Simulation summary

Within B1WC, monoclinic InAlTe2 in Cm is found to have a computed bandgap energy of 1.24 eV.